clean NiAl(110), C atom (bonded to 3 H and N; C-N 1.47 Å; one of 6 alike) of intact adsorbed Ti(NMe2)4, adsorption density 1.08 nm⁻²; r2SCAN ΔSCF on r2SCAN+rVV10 geometries (remark: not checked against measurements); core-level C 1s binding-energy shift (relative to C bonded to 3 H and N in gaseous Ti(NMe2)4, a mean over 8 such atoms, after adding the adsorbate-free surface's work function): -0.60 eV; initial-state part of the C 1s shift (relative to C bonded to 3 H and N in gaseous Ti(NMe2)4, a mean over 8 such atoms, after adding the adsorbate-free surface's work function): 1.38 eV; final-state (screening) part of the C 1s shift (relative to C bonded to 3 H and N in gaseous Ti(NMe2)4, a mean over 8 such atoms, after adding the adsorbate-free surface's work function): -1.98 eV
($\bar{1}$11)-oriented monoclinic HfO$_2$ with a hydroxylated surface holding 2.3 terminal OH, 2.3 bridged OH and 2.3 H$_2$O per square nanometre, C atom (bonded to 3 H and C) of intact adsorbed EtOH, adsorption density 0.76 nm⁻²; HSE06 ΔSCF on r2SCAN+rVV10 geometries (remark: not checked against measurements); core-level C 1s binding-energy shift relative to C bonded to 3 H and C in gaseous EtOH: -0.07 eV
clean Mo(110) surface, C atom (bonded to 3 H and Zn) of intact adsorbed ZnMe2, adsorption density 0.89 nm⁻²; RPBE ΔSCF on r2SCAN+rVV10 geometries (remark: not checked against measurements; at best metastable, as a reacted form is lower); ΔBE C 1s + φ (ref. C bonded to 3 H and Zn in gaseous ZnMe2, φ of the adsorbate-free surface): -1.77 eV
surface-hydroxylated (0001) α-Al$_2$O$_3$ (areal density of bridging OH = 15.3 nm⁻²), C atom (in a molecule with no bond to the surface; bonded to 3 H and N; one of 4 alike) of intact adsorbed Hf(NEtMe)4, adsorption density 0.73 nm⁻²; r2SCAN ΔSCF on r2SCAN+rVV10 geometries (remark: not checked against measurements); core-level shift of C 1s, referenced to C bonded to 3 H and N in isolated Hf(NEtMe)4, mean of 4 such atoms: -0.80 eV; initial-state part of the C 1s shift relative to C bonded to 3 H and N in gaseous Hf(NEtMe)4, a mean over 4 such atoms: 0.00 eV; final-state effect on the carbon 1s binding-energy shift relative to carbon bonded to 3 H and N in gas-phase Hf(NEtMe)4, averaged over 4 such sites: -0.80 eV
bare Si(111), with adatoms and rest atoms (2×2), C atom (in C2H5S; bonded to 2 H, C and S) of reacted EtSH (split into C2H5S (on Si) and H (on Si)), adsorption density 0.65 nm⁻²; PBEsol ΔSCF on r2SCAN+rVV10 geometries (remark: not checked against measurements; the real surface's full reconstruction is left out; other products may be lower); C 1s XPS binding-energy shift relative to C bonded to 2 H, C and S in gas-phase C2H5SH: -1.68 eV
NiSi(010) (clean surface, Pnma indexing, b = shortest axis), C atom (in CH3; bonded to 3 H, and to Si of the surface) of reacted Pt(MeCp)Me3 (split into C2H6Pt (on Ni and Si), C6H7 (on Ni and Si) and CH3 (on Si)), adsorption density 0.89 nm⁻²; RPBE ΔSCF on r2SCAN+rVV10 geometries (remark: not checked against measurements; the thin slab distorts; the surface is metastable, as it has a lower form; other products may be lower); C 1s BE shift (adsorbate-free surface WF added, ref. C bonded to 3 H and Pt in MeCpPtMe3 gas): -1.09 eV
bare GaN(10-10), C atom (in CHO2; bonded to H and 2 O) of reacted HCOOH (split into CHO2 (on Ga) and H (on N)), coverage 1.01 per nm²; r2SCAN ΔSCF on r2SCAN+rVV10 geometries (remark: not checked against measurements; other products may be lower; less sure, as electrons probably drifted into a level that the hole pulls down); C 1s BE relative to that of C coordinated to H and 2 O in HCOOH vapor: -2.19 eV; final-state (screening) contribution to the C 1s binding-energy shift relative to C bonded to H and 2 O in gaseous HCOOH: -2.94 eV
Ru(0001) with 1 ML of H in fcc sites, C atom (in a molecule with no bond to the surface; bonded to 3 H and C; one of 3 alike) of intact adsorbed GaEt3, adsorption density 0.99 nm⁻²; RPBE ΔSCF on r2SCAN+rVV10 geometries (remark: not checked against measurements); C 1s CLS (reference: C bonded to 3 H and C in gas-phase Et3Ga, work function φ of the adsorbate-free surface added): -1.49 eV
uncovered, distorted (100) face of TaN in its cubic phase, C atom (bonded to O and Co, and to Ta of the surface; one of 4 alike) of intact adsorbed dicobalt hexacarbonyl tert-butylacetylene, adsorption density 0.65 nm⁻²; RPBE ΔSCF on r2SCAN+rVV10 geometries (remark: not checked against measurements; the thin slab distorts; the surface is metastable, as it has a lower form; a lower magnetic state wasn't used; partly dissociated, with a bond stretched by over 18%; the slab is probably too thin, so it may be 0.4 eV off); core-level C 1s binding-energy shift (relative to C bonded to O and Co in gaseous CCTBA, a mean over 6 such atoms, after adding the adsorbate-free surface's work function): -4.81 eV
amorphous SiO$_2$ bearing 4.1 OH groups per square nanometer, C atom (in C6H16NSi; bonded to 3 H and C; one of 4 alike) of reacted SiH3(NiPr2) (split into C6H16NSi (on O) and H (on Si)), adsorption density 0.69 nm⁻²; r2SCAN ΔSCF on r2SCAN+rVV10 geometries (remark: not checked against measurements; one small patch, and a learned potential made the glass; the surface is metastable, as it has a lower form; other products may be lower); C 1s core-electron binding energy shift (ΔCEBE) relative to C bound to 3 H and C in an isolated SiH$_3$(NiPr$_2$) molecule: -0.16 eV
cubic InP (F$\bar{4}$3m, No. 216), (C$_\text{P}$ + C$_\text{P}$) complex, charge +2, atom: C with 1 C at 1.26 Å and 1 In at 2.32 Å, part of the defect; HSE06 ΔSCF on r2SCAN geometries (remark: such values missed their lab check; one k-point can split like atoms by about 0.3 eV); C 1s core-level binding energy shift relative to substitutional C on the P site in charge state -1: 2.32 eV
hydroxylated wurtzite ZnO(0001), with 5.6 bridging OH per nm², C atom (in C2H5OZn; bonded to 2 H, O and C) of the adsorbed product of the step O-ZnEt* + H2O2 → O-Zn(OEt)* + H2O (earlier: ZnEt2 binds at O-H and loses Et as C2H6), coverage 0.92 per nm²; PBEsol ΔSCF on r2SCAN+rVV10 geometries (remark: not checked against measurements; the slab has an unscreened polarization field; the product may have lower forms); core-level C 1s binding-energy shift relative to C bonded to 3 H and C in gaseous ZnEt2: -1.13 eV